Computed values

Sn7GeAs8Se8 (P2), at 2 GPa | rVV10 | lowest optical phonon at the zone centre (negative if imaginary) 23.16 cm⁻¹
tetragonal CuRbCs4O2Te (P4/mmm), strained +2.25% in shear between [110] and [001] | HSE | lowest optical phonon at the zone centre (negative if imaginary) 29.80 cm⁻¹
orthorhombic AlIn4P3Sb2 (Imm2), P = 6 GPa | r²SCAN | lowest optical phonon at the zone centre (negative if imaginary) 22.10 cm⁻¹
NbPt (P4/nmm) | GGA-PBEsol | lowest optical phonon at the zone centre (negative if imaginary) 73.75 cm⁻¹ | resistivity from phonons at 300 K (in the basal plane) 12.21 μΩ cm | resistivity from phonons at 300 K (along c) 21.37 μΩ cm | electron-phonon coupling constant λ 0.387 | electrons' mean free path at 300 K 7.828 nm
orthorhombic TaMg3N3 (Cmcm), ε_biax = +1% in the (100) plane | MACE-MPA-0 (machine-learned potential) | lowest optical phonon at the zone centre (negative if imaginary) 42.08 cm⁻¹
orthorhombic ZnSn3O4 (Amm2), ε_biax = -1% in the (001) plane | r²SCAN+D3(BJ) | lowest optical phonon at the zone centre (negative if imaginary) 77.74 cm⁻¹
BaSrO4 (Cmmm) | BEEF-vdW | lowest optical phonon at the zone centre (negative if imaginary) -129.8 cm⁻¹
AuBr (C2/m), on the lattice of AuI | rev-vdW-DF2 | lowest optical phonon at the zone centre (negative if imaginary) 52.36 cm⁻¹